First-principles data

r2SCAN meta-GGA run on InAlPSb (space group Pmm2), +1.5% biaxial strain in the (010) plane finished: lattice constant a = 4.275 Å, unit cell dimension b = 4.247 Å, c = 6.131 Å, density = 4.394 g cm⁻³, average distance from each atom to its closest neighbor = 2.550 Å, minimum first-shell distance around In = 2.603 Å
DFT (PBE) run on AlGa5Se6, ultrathin sheet finished: lattice constant a = 6.603 Å, average distance from each atom to its closest neighbor = 2.477 Å, vertical distance between the top and bottom atoms = 4.848 Å, minimum first-shell distance around Ga = 2.480 Å, longest Ga–neighbour distance in the first coordination sphere = 2.521 Å
DFT (PBEsol) run on awaruite (FeNi3), +1.5% axial strain in the [111] direction finished: lattice constant a = 3.498 Å, density = 9.003 g cm⁻³, average distance from each atom to its closest neighbor = 2.458 Å, minimum first-shell distance around Ni = 2.458 Å, longest Ni–neighbour distance in the first coordination sphere = 2.488 Å, average transverse strain = -0.318 %; vs experiment: unstrained FeNi3 (ordered Cu3Au type, Pm-3m): a = 3.552 Å
PBE+U run on CoVO2F4 (space group P31) finished: lattice constant a = 5.311 Å, c = 13.26 Å
PBE+U run on Ca3FeGe2O8 (space group C2/c) finished: lattice constant a = 9.969 Å, unit cell dimension b = 5.488 Å, c = 13.51 Å, β (conventional cell) = 90.50 °
DFT (PBEsol) run on VSnO4 (space group Cmmm) finished: lattice constant a = 6.498 Å, unit cell dimension b = 6.530 Å, c = 3.100 Å, density = 5.899 g cm⁻³, average distance from each atom to its closest neighbor = 1.942 Å
PBE+D3(BJ) run on TaWS2Se2 (space group P3m1), 1.5 GPa finished: lattice constant a = 3.274 Å, c = 12.17 Å, density = 8.627 g cm⁻³, average distance from each atom to its closest neighbor = 2.473 Å, W-site bond length averaged over the 6 nearest neighbours = 2.480 Å
r2SCAN meta-GGA run on η-Hf3N2 (space group R-3m), +2% biaxial strain in the (0001) plane finished: lattice constant a = 3.272 Å, c = 23.04 Å, density = 13.14 g cm⁻³, average distance from each atom to its closest neighbor = 2.287 Å, minimum first-shell distance around N = 2.270 Å, longest N–neighbour distance in the first coordination sphere = 2.312 Å; vs experiment: unstrained Hf3N2 (ε, R-3m): a = 3.206, c = 23.26 Å (X-ray powder diffraction)